Within r²SCAN with hybrid band edges, a-Al0.5B0.5O0.91N0.39 deposited on GaN (remark: a learned potential made the glass) is found to have a VBO (hole barrier) of 0.308 eV.

Pt3Ir on an a-HfSiO4 substrate was studied in r²SCAN with HSE06 band edges (remark: a learned potential made the glass; doubtful), where its Schottky barrier height for holes equals 3.42 eV.

Within r²SCAN with HSE06 band edges, Au3Ta on an a-HfO2 substrate (remark: a learned potential made the glass; doubtful) is found to have a Schottky barrier height for holes of 3.48 eV.

a-Al0.5La0.5O1.09N0.27 deposited on 4H-SiC was studied in r²SCAN with hybrid band edges (remark: a learned potential made the glass), where its VBO (hole barrier) equals 0.540 eV.

Within r²SCAN with HSE06 band edges, Cd on an a-SiO2 substrate (remark: a learned potential made the glass; doubtful) is found to have a Schottky barrier height for holes of 5.42 eV.

Within r²SCAN with HSE06 band edges, Pd3Hf on amorphous HfO2 (remark: a learned potential made the glass; doubtful) is found to have a Schottky barrier height for holes of 3.73 eV.

Within r²SCAN with HSE06 band edges, Mg on an a-ZrO2 substrate (remark: a learned potential made the glass; doubtful) is found to have a Schottky barrier height for holes of 4.41 eV.

Within r²SCAN with HSE06 band edges, Pt3Be on amorphous SiO2 (remark: a learned potential made the glass; doubtful) is found to have a Schottky barrier height for holes of 4.24 eV.

Within r²SCAN with HSE06 band edges, Be on an a-HfSiO4 substrate (remark: a learned potential made the glass; doubtful) is found to have a Schottky barrier height for holes of 4.86 eV.

a-Ta0.9Zr0.1O2.45 deposited on 4H-SiC was studied in r²SCAN with hybrid band edges (remark: a learned potential made the glass), where its VBO (hole barrier) equals 2.30 eV.

Within r²SCAN with HSE06 band edges, Mg3Pt on amorphous Al2O3 (remark: a learned potential made the glass; doubtful) is found to have a Schottky barrier height for holes of 4.93 eV.

Within r²SCAN with HSE06 band edges, CaMg on an a-Al2O3 substrate (remark: a learned potential made the glass; doubtful) is found to have a Schottky barrier height for holes of 5.06 eV.

Within r²SCAN with HSE06 band edges, Ni on an a-HfSiO4 substrate (remark: a learned potential made the glass; doubtful) is found to have a Schottky barrier height for holes of 4.32 eV.

a-Si0.7Sr0.3O1.7 deposited on GaN was studied in r²SCAN with hybrid band edges (remark: a learned potential made the glass), where its VBO (hole barrier) equals 1.64 eV.

Mg3Sr on an a-HfO2 substrate was studied in r²SCAN with HSE06 band edges (remark: a learned potential made the glass; doubtful), where its Schottky barrier height for holes equals 4.58 eV.

Within r²SCAN with HSE06 band edges, Sr3Pt on amorphous ZrO2 (remark: a learned potential made the glass; doubtful) is found to have a Schottky barrier height for holes of 4.34 eV.

Within r²SCAN with HSE06 band edges, OsTi on an a-HfO2 substrate (remark: a learned potential made the glass; doubtful) is found to have a Schottky barrier height for holes of 4.19 eV.

Au3Al on an a-ZrO2 substrate was studied in r²SCAN with HSE06 band edges (remark: a learned potential made the glass; doubtful), where its Schottky barrier height for holes equals 3.73 eV.

Within r²SCAN with HSE06 band edges, PdPt on an a-ZrO2 substrate (remark: a learned potential made the glass; doubtful) is found to have a Schottky barrier height for holes of 2.91 eV.

Within r²SCAN+rVV10 with HSE06 band edges, 1L-BiOCl supported on Ti3C2Cl2 (remark: this method failed a lab check: a barrier's change between two contacts, against spectra) is found to have a Schottky barrier height for holes of 3.58 eV.

Within r²SCAN with HSE06 band edges, Y on amorphous HfO2 (remark: a learned potential made the glass; doubtful) is found to have a Schottky barrier height for holes of 4.56 eV.

Within r²SCAN with hybrid band edges, a-Al0.5Si0.5N1.17 deposited on 4H-SiC (remark: a learned potential made the glass) is found to have a VBO (hole barrier) of -0.0160 eV.

Ru on an a-Al2O3 substrate was studied in r²SCAN with HSE06 band edges (remark: a learned potential made the glass; doubtful), where its Schottky barrier height for holes equals 3.82 eV.

Within r²SCAN with HSE06 band edges, Ba3Be on an a-HfSiO4 substrate (remark: a learned potential made the glass; doubtful) is found to have a Schottky barrier height for holes of 5.19 eV.

CaIr on an a-Al2O3 substrate was studied in r²SCAN with HSE06 band edges (remark: a learned potential made the glass; doubtful), where its Schottky barrier height for holes equals 5.03 eV.

Ir3Ta on an a-Al2O3 substrate was studied in r²SCAN with HSE06 band edges (remark: a learned potential made the glass; doubtful), where its Schottky barrier height for holes equals 3.61 eV.

amorphous Al0.5Zn0.5O0.76N0.33 on GaN was studied in r²SCAN with hybrid band edges (remark: a learned potential made the glass), where its VBO (hole barrier) equals 0.00300 eV.

Within r²SCAN with hybrid band edges, a-Si2Y2O7 deposited on 4H-SiC (remark: a learned potential made the glass) is found to have a VBO (hole barrier) of 2.73 eV.

Fe on an a-HfO2 substrate was studied in r²SCAN with HSE06 band edges (remark: a learned potential made the glass; doubtful), where its Schottky barrier height for holes equals 3.72 eV.

Within r²SCAN with hybrid band edges, amorphous La0.8Al0.2O1.5 on 4H-SiC (remark: a learned potential made the glass) is found to have a VBO (hole barrier) of 1.82 eV.

Ba on an a-Al2O3 substrate was studied in r²SCAN with HSE06 band edges (remark: a learned potential made the glass; doubtful), where its Schottky barrier height for holes equals 5.02 eV.

Within r²SCAN with HSE06 band edges, OsPt on an a-HfO2 substrate (remark: a learned potential made the glass; doubtful) is found to have a Schottky barrier height for holes of 3.02 eV.